Computed values

With r2SCAN+rVV10, we obtain for amorphous Si78B22 oxynitride with 45% N (remark: a learned potential made the glass; the cells have voids) a harmonic heat capacity (100 K) of 0.215 J/(g K), a harmonic heat capacity (150 K) of 0.369 J/(g K), a harmonic heat capacity (200 K) of 0.508 J/(g K), a harmonic heat capacity (250 K) of 0.630 J/(g K), a harmonic heat capacity (300 K) of 0.735 J/(g K) and a harmonic heat capacity (400 K) of 0.896 J/(g K).

Calculations on non-crystalline Hf₀.₇₅Sr₀.₁₉Al₀.₀₆O₁.₁₂₄N₀.₄₃₇ with r2SCAN+rVV10 (remark: a learned potential made the glass) yield a harmonic heat capacity (100 K) of 0.126 J/(g K), a harmonic heat capacity (150 K) of 0.181 J/(g K), a harmonic heat capacity (200 K) of 0.223 J/(g K), a harmonic heat capacity (250 K) of 0.255 J/(g K), a harmonic heat capacity (300 K) of 0.279 J/(g K) and a harmonic heat capacity (400 K) of 0.309 J/(g K).

Calculations on non-crystalline (BaO)₀.₃₄(TiO₂)₀.₀₇(TeO₂)₀.₅₉ with r2SCAN+rVV10 (remark: a learned potential made the glass) yield a harmonic heat capacity (100 K) of 0.195 J/(g K), a harmonic heat capacity (150 K) of 0.255 J/(g K), a harmonic heat capacity (200 K) of 0.297 J/(g K), a harmonic heat capacity (250 K) of 0.328 J/(g K), a harmonic heat capacity (300 K) of 0.351 J/(g K) and a harmonic heat capacity (400 K) of 0.381 J/(g K).

Calculations on non-crystalline (Bi₂O₃)₀.₀₉₅(Nb₂O₅)₀.₀₈₉(TeO₂)₀.₈₁₇ with r2SCAN+rVV10 (remark: a learned potential made the glass) yield a harmonic heat capacity (500 K) of 0.404 J/(g K) and a harmonic heat capacity (600 K) of 0.416 J/(g K).